Computed values

strontium gallium tantalum oxide (Sr₂GaTaO₆) (space group I4/m) was studied in SCAN (remark: doubtful: it includes the strain energy of another functional's geometry), where its formation energy per atom equals -3.09 eV/atom.
Within DFT-r2SCAN, Ta₂Te₃S (space group P3m1) (remark: doubtful: it includes the strain energy of another functional's geometry) is found to have a formation energy per atom of -0.54 eV/atom.
Within PET-OMAD-S (machine-learned potential), bismuth arsenide (BiAs) (space group C2/m) is found to have a formation energy per atom of 0.05 eV/atom.
tungsten molybdenum nitride (WMoN₂) (space group P6₃/mmc) was studied in DFT-PBE, where its formation energy per atom equals -0.27 eV/atom.
lithium bismuth oxide (LiBiO₃) (space group R3̄c) was studied in DFT-PBE (remark: doubtful: it includes the strain energy of another functional's geometry), where its formation energy per atom equals -1.18 eV/atom.
Within DFT (LDA), an isolated sheet of Sn₂GeTe₅Se is found to have a formation energy per atom of 0.03 eV/atom.
gamma-CuTi-type ZrAg was studied in PET-OMAD-S (machine-learned potential), where its formation energy per atom equals -0.15 eV/atom.
Within DFT (LDA), β-FeP₄ (space group C2/c) (remark: doubtful: it includes the strain energy of another functional's geometry) is found to have a formation energy per atom of -0.49 eV/atom.